Li₂SiO₃ (Cmc2₁) / at 0 K, r²SCAN / largest clamped electro-optic coefficient 2.14 pm/V / constant-strain EO figure of merit n³r in the most favorable direction 9.0 pm/V / maximum clamped n³r/ε (ε along the applied field) 1.24 pm/V
K₂HfS₂F₂ (C2/c) / r²SCAN+rVV10 / density 3.86 g/cm3 / decomposition energy (negative if stable) 63 meV per atom / cohesion energy 4.94 eV/atom
CaPt₂Al₂ (I4/mmm) / DFT-PBEsol / magnetic moment 0.0 μB per atom
AcNiSn₃ (Cmmm) / DFT-r2SCAN / width of the photon-energy interval showing hyperbolic behaviour 0.00 eV / CIE 1976 a,b chroma 4 / color coordinate L* 76 / a* 3 / b* component in CIE L*a*b* color space 3 / minimum principal-axis plasma energy ħω_p,min 2.00 eV